Calculated properties

* rhombohedral lanthanum aluminate, substitutional molybdenum on the aluminum site (Mo_{Al}): DFT-HSE06 upper limit of the stable charge-state range 3 e, lower end of the stable charge-state range -1 e
* baddeleyite (zirconia), hydrogen-chlorine pair (Hᵢ–Cl_{O}), charge -1, spin 1/2, on the O site with 3 Zr at a mean 2.09 Å, about C1 symmetry, nucleus: Zr with 6 O at 2.04 to 2.38 Å, 1 H at 2.11 Å and 1 Cl at 2.73 Å, 3.56 Å from the atom with the most spin: DFT-HSE06 (remark: not checked against measurements) quadrupolar coupling constant of ⁹¹Zr -38.9 MHz, quadrupolar asymmetry parameter ηQ 0.38
* N-for-O substitution with H introduced near the bixbyite In₂O₃(001)/amorphous Al₂O₃ heterointerface, 7.2 Å into the bixbyite In2O3 from interface 1: DFT-HSE06 (remark: one site in one model; the passivant doesn't stay bonded at the defect; its depth differs with its charge) total spin magnetic moment (q = +6) 0.00 μ_B
* amorphous InZnO_x (In/Zn = 1/2), O atom (bonded to 1 In and 3 Zn; 3.96 Å from the defect) at interstitial H (charge +1; as a hydroxyl; nearest metals Zn at 2.4 Å, Zn at 2.5 Å, Zn at 2.6 Å, In at 2.7 Å and Zn at 3.0 Å): DFT-r2SCAN (remark: not checked against measurements; a learned potential made the glass; without the cell's charged background, about 0.2 eV higher per unit of positive charge; with the core hole its sign may differ) initial-state O 1s binding energy relative to the average for oxygen in the defect-free film -0.12 eV, initial-state O 1s core-level shift (CLS) from the same atom's binding energy in the pristine structure 0.07 eV
* amorphous In-Ga-Zn oxide (In:Ga:Zn = 3:1:1), O atom (neighbours Ga at 1.87 Å (which has 4 O), In at 2.04 Å (5 O), In at 2.04 Å (4 O); 2.4 Å from the defect) at an O vacancy holding one H (charge +1; as H on metal; the missing O was bonded to 4 In; nearest metals In at 2.1 Å, In at 2.3 Å, In at 2.3 Å, In at 2.5 Å and In at 3.1 Å): HSE06 on r2SCAN geometries (remark: such values missed their lab check; a learned potential made the glass) ¹⁷O quadrupolar coupling constant C_Q 5.77 MHz, ηQ 0.36
* monoclinic HfO2 (P21/c), C on O's site next to Nb on Hf's site, charge +3, on the O site with 3 Hf at 2.04 to 2.14 Å: DFT-r2SCAN mean Bader charge per atom for 2 O atoms lying 4.1 Å from the defect center -1.32 e, QTAIM charge of a single Hf atom 4.2 Å away from the defect centre 2.65 e
* WC (P-6m2), WC-type structure, in biaxial tension in (0001), equal strains in the plane, free along its normal: DFT-r2SCAN (remark: not checked against measurements; in r2SCAN an instability sets in before the peak) theoretical biaxial strength at the first true-stress peak 72.6 GPa, biaxial engineering strain at peak stress 18 %, ratio of theoretical strength to biaxial modulus (σth/M) 0.079
* amorphous In-Ga-Zn oxide (In:Ga:Zn = 1:1:2), In atom (bonded to 6 O; 3.53 Å from the defect) at an O vacancy with one H 2.1 Å away (charge -1; as H on metal; the missing O was bonded to 2 Ga and 1 Zn; the metals nearest to the vacant site are Ga at 1.4 Å, Ga at 1.4 Å, Zn at 2.1 Å, In at 3.1 Å and Zn at 3.1 Å): DFT-r2SCAN (remark: such values missed their lab check, which had only other elements; a learned potential made the glass; metals trap two of the electrons, and in HSE06 such forms are almost never as stable as charge +1) ¹¹⁵In C_Q 186 MHz, ηQ 0.25
* a C vacancy near the interface of SiO2 on 4H-SiC(11-20), 2.3 Å into the 4H-SiC from interface 1, at a site bonded to 4 Si, Fermi level at the VBM of 4H-SiC, against graphite: DFT-HSE06 (remark: one site in one model; the carrier is trapped on other atoms nearby; involves a charge that breaks a bond of the interface's own; not checked against measurements) ΔHf (q = +1) 1.78 eV, ΔHf (q = 0) 3.09 eV
* amorphous InZnO_x (In/Zn = 1/3), In atom (bonded to 4 O; to 5 O without the defect; 2.41 Å from the defect) at an O vacancy holding one H (charge +1; as H on metal; the missing O was bonded to 2 In and 2 Zn; nearest metals Zn at 1.9 Å, Zn at 2.2 Å, In at 2.4 Å, In at 2.4 Å and Zn at 3.1 Å): DFT-r2SCAN (remark: not checked against measurements; a learned potential made the glass; without the cell's charged background, about 0.2 eV higher per unit of positive charge; with the core hole its sign may differ) initial-state In 1s binding energy relative to the average for indium in the defect-free film 0.54 eV, initial-state In 1s core-level shift (CLS) from the same atom's binding energy in the pristine structure 0.45 eV
* gas-phase reaction of Ru(PF₃)₄ with H₂ giving the oxidative-addition product RuH₂(PF₃)₄: collision theory for hard spheres 5 Å across (remark: not checked against measurements; no saddle was found, and the real rate may be far lower; may be far slower at low pressure) upper bound on log10 k_HPL at 100 °C (k in cm³/molecule/s) -8.8, upper bound on log10 k_HPL at 200 °C (k in cm³/molecule/s) -8.8, upper bound on log10 k_HPL at 300 °C (k in cm³/molecule/s) -8.7, upper bound on log10 k_HPL at 400 °C (k in cm³/molecule/s) -8.7
* α-quartz SiO₂(0001) at an F density of 9.7 per nm², etch step (*O)SiF3 + F(g) → *O• + SiF4(g) (F• breaking the last Si-O back bond, from the Si side; once the site has reacted with 1 HF), 1.44 nm² cell: transition-state theory on r2SCAN+rVV10 (remark: this method missed its lab check on barriers; semilocal DFT tends to lower or remove radicals' barriers) log10 r (r in s⁻¹ per free site) from the gas phase at 1 Torr, 25 °C 2.8, log10 r (r in s⁻¹ per free site) from the gas phase at 1 Torr, 250 °C 3.3, log10 r (r in s⁻¹ per free site) from the gas phase at 1 Torr, 600 °C 3.6, base-10 logarithm of the forward rate constant in s⁻¹ at 25 °C, with the adsorbed state as the initial state 8.8
* ZB gallium arsenide, sulfur-nitrogen pair (S_{As}–N_{As}), charge +1, Cs symmetry, local vibrational mode: the highest of 3: DFT-r2SCAN (remark: the cell may be too small) mode kinetic energy fraction on the defect N 0.94, kinetic energy distribution (KED) fraction for one gallium atom 2.04 Å from the defect's nitrogen 0.04, tilt of the defect N atom's oscillation direction away from ⟨111⟩ 18 deg
* Σ5 (310)[001] symmetric tilt grain-boundary diffusion of interstitial N in CsCl-type RuAl: RPBE (remark: not checked against measurements) defect segregation energy, E_seg, from the RuAl bulk to the boundary (negative for attraction) -0.73 eV
* CH₃OH(a) → CH₂OH(a) + H(a) on the Ir(211) surface with a preadsorbed fluorine density of 12.8 atoms/nm², 1.09 nm² cell: RPBE//rev-vdW-DF2 (remark: not checked against measurements) ΔE of reaction with adsorbates at infinite separation 0.55 eV
* wurtzite gallium nitride (P6₃mc), nitrogen-iron pair (Nᵢ–Fe_{Ga}), charge 0, spin 2, about Cs symmetry, nucleus: Ga with 4 N at 1.94 to 1.96 Å, 3.18 Å from the atom with the most spin: DD-PBE0 on HSE06 geometries (remark: the isotropic part lacks core polarization) isotropic hf interaction constant a of ⁶⁹Ga 2.86 MHz, axial hyperfine coupling constant b of ⁶⁹Ga (with A∥ = a + 2b) 0.75 MHz